Within LAK on r2SCAN geometries, an In atom (bonded to 6 O; to 5 O without the defect; 3.95 Å from the defect) at an O vacancy holding two H (charge 0; as two H on metals; the missing O was bonded to 1 Ga and 2 Zn; nearest metals Zn at 1.5 Å, Zn at 2.7 Å, Zn at 2.8 Å, Zn at 3.5 Å and Ga at 3.5 Å) in a-InGaZnO₄ (remark: such values missed their lab check, which had only other elements; a learned potential made the glass; the structure isn't a minimum in HSE06; includes a lasting rearrangement of the glass) is found to have a quadrupole coupling constant C_Q of ¹¹⁵In of -151 MHz.